Simulation summary

Pb2CdSeTe2 (space group P3m1), neutral missing Te atom (v_{Te}) (next to 3 Cd and 3 Pb), 24-atom host supercell, chemical potentials taken from the elemental phases / r²SCAN / E_form 2.13 eV
Mg2Si (space group P4/nmm), neutral missing Si atom (v_{Si}), 24-atom host supercell, Mg-rich regime / PBEsol / E_form 0.80 eV
PdAu3Cu3Sn5 (space group Cm), neutral missing Sn atom (v_{Sn}) (site 1 of 5), 36-atom host supercell, chemical potentials taken from the elemental phases / HSE06 (remark: doubtful: it includes the strain energy of another functional's geometry) / E_form 1.36 eV
Pt5SnSb (space group P4/mmm), neutral missing Pt atom (v_{Pt}) (12-fold site), 28-atom host supercell, chemical potentials taken from the elemental phases / r²SCAN+D3(BJ)-ATM / E_form 0.06 eV
Sr3Rh2Cu (space group R-3c), neutral missing Cu atom (v_{Cu}), 24-atom host supercell, chemical potentials taken from the elemental phases / r²SCAN+rVV10 / E_form 0.69 eV
Ag9In4 (space group P-43m), neutral Ag self-interstitial (Ag_{i}), 52-atom host supercell, Ag-rich regime / PET-OMat-S (machine-learned potential) / E_form 0.70 eV
MgCdS2 (space group P3m1), neutral missing Mg atom (v_{Mg}) (site 2 of 3), 48-atom host supercell, chemical potentials taken from the elemental phases / r²SCAN / E_form 6.53 eV
Ti5Pt3 (space group P-4m2), neutral missing Pt atom (v_{Pt}) (14-fold site), 32-atom host supercell, Pt-rich regime / PET-OMat-S (machine-learned potential) / E_form 3.39 eV